Computed values

Bi2PoSe2 (space group R3m), atomically thin sheet, 1L; HISS (remark: doubtful); EA 5.13 eV